First-principles data

- Si, complex formed by a nitrogen substitutional and an aluminum substitutional (NSi–AlSi), charge -1, spin 1/2, about Cs symmetry, nucleus: N with 2 Si at 1.79 Å and 1 Al at 1.95 Å, part of the defect, 3.03 Å from the atom with the most spin: HSE06 isotropic hyperfine parameter A_iso of ¹⁴N 37.4 MHz, nitrogen-14 anisotropic hyperfine parameter (A∥ − a)/2 2.98 MHz, ¹⁴N NQCC -2.06 MHz, EFG asymmetry parameter η 0.76, Voronoi spin population of the atom 0.085 electrons, spin-up minus spin-down s occupation in the atom's PAW sphere 0.013 electrons
- GaN, complex formed by hydrogen at an interstitial site and an iron-for-gallium substitution (H_i–Fe_Ga), charge +1, spin 5/2, about C3v symmetry, nucleus: N with 1 Fe at 1.91 Å and 3 Ga at 1.95 to 1.99 Å, 1.91 Å from the atom with the most spin, mean of 3 alike: DD-PBE0 on HSE06 geometries isotropic hyperfine parameter A_iso of ¹⁴N 3.83 MHz, nitrogen-14 anisotropic hyperfine parameter (A∥ − a)/2 0.81 MHz, ¹⁴N NQCC -0.86 MHz, Voronoi spin population of the atom 0.209 electrons
- AlN, nitrogen self-interstitial (N_i), charge +2, spin 1/2, about C1 symmetry, nucleus: N with 4 Al at 1.82 to 1.91 Å, 2.84 Å from the atom with the most spin: HSE06 isotropic hyperfine parameter A_iso of ¹⁴N 5.34 MHz, nitrogen-14 anisotropic hyperfine parameter (A∥ − a)/2 1.70 MHz, Voronoi spin population of the atom 0.030 electrons, spin-up minus spin-down s occupation in the atom's PAW sphere 0.002 electrons, local p-channel spin population (PAW-sphere projection) 0.021 electrons
- sinoite (Si2N2O), boron-for-silicon substitution (BSi), charge +1, spin 1, about C1 symmetry, nucleus: N with 1 B at 1.63 Å and 2 Si at 1.82 Å, with the most spin: DD-PBE0 on HSE06 geometries isotropic hyperfine parameter A_iso of ¹⁴N 17.4 MHz, nitrogen-14 anisotropic hyperfine parameter (A∥ − a)/2 19.9 MHz, ¹⁴N NQCC 4.15 MHz, Voronoi spin population of the atom 0.844 electrons
- beta-Si3N4, complex formed by a carbon-for-silicon substitution and a carbon-for-silicon substitution (CSi–CSi), charge +1, spin 1/2, about Cs symmetry, nucleus: N with 3 Si at 1.73 to 1.74 Å, 2.79 Å from the atom with the most spin, mean of 2 alike: PBEsol on HSE06 geometries isotropic hyperfine parameter A_iso of ¹⁴N 3.43 MHz, nitrogen-14 anisotropic hyperfine parameter (A∥ − a)/2 3.49 MHz, ¹⁴N NQCC -1.73 MHz, Voronoi spin population of the atom 0.064 electrons
- zinc blende BN, complex formed by a nitrogen vacancy and a boron vacancy (VN–VB), charge +1, spin 1/2, about Cs symmetry, nucleus: N with 3 B at 1.47 to 1.50 Å, 2.74 Å from the atom with the most spin, mean of 2 alike: r²SCAN on HSE06 geometries (remark: in a test radical the isotropic part was over 25% off the all-electron value) isotropic hyperfine parameter A_iso of ¹⁴N 14.3 MHz, nitrogen-14 anisotropic hyperfine parameter (A∥ − a)/2 5.92 MHz
- low quartz (SiO2), complex formed by a nitrogen-for-oxygen substitution and a germanium-for-silicon substitution (NO–GeSi), charge +1, spin 1, about C1 symmetry, nucleus: N with 1 Si at 1.81 Å and 1 Ge at 1.90 Å, part of the defect and with the most spin: DD-PBE0 on HSE06 geometries isotropic hyperfine parameter A_iso of ¹⁴N 34.8 MHz, nitrogen-14 anisotropic hyperfine parameter (A∥ − a)/2 -22.6 MHz, ¹⁴N NQCC -4.36 MHz, Voronoi spin population of the atom 1.856 electrons